DFT results

hybrid DFT (HSE06) run on TiRu5Al4 in P4/mmm, neutral missing Ru atom (v_{Ru}) (site 1 of 3), 40-atom host supercell, chemical potentials taken from the elemental phases (remark: doubtful: it includes the strain energy of another functional's geometry) finished: formation energy = 1.35 eV
r2SCAN+SOC run on TaRuP in Pnma, neutral antisite Ru on the Ta sublattice (Ru_{Ta}), 24-atom host supercell, chemical potentials taken from the elemental phases (remark: doubtful: it includes the strain energy of another functional's geometry) finished: formation energy = 1.36 eV
DFT (r2SCAN) run on D019 Co3Pt in P63/mmc, neutral C interstitial, 24-atom cell, from the pure elements (remark: doubtful: it includes the strain energy of another functional's geometry) finished: formation energy = 1.85 eV
r2SCAN+D3(BJ) run on Sn2Ge2SSe7 in P3m1, neutral Se vacancy (site 6 of 7), 36-atom cell, from the pure elements finished: formation energy = 1.49 eV
DFT-PBEsol run on TiWB2 in Amm2, neutral B vacancy (site 1 of 2), 28-atom cell, from the pure elements finished: formation energy = 3.13 eV
DFT (r2SCAN) run on Cu5AsSe6 in C2/m, neutral missing Se atom (v_{Se}) (site 2 of 2), 36-atom host supercell, chemical potentials taken from the elemental phases finished: formation energy = 0.87 eV
hybrid DFT (HSE06) run on YB in Cmcm, neutral Y vacancy, 36-atom cell, B-rich (remark: doubtful: it includes the strain energy of another functional's geometry) finished: formation energy = 1.93 eV
DFT-PBEsol run on Au2CuSn3 in P312, neutral antisite Cu on the Au sublattice (Cu_{Au}) (next to 2 Cu and 6 Sn), 36-atom host supercell, chemical potentials taken from the elemental phases finished: formation energy = 0.29 eV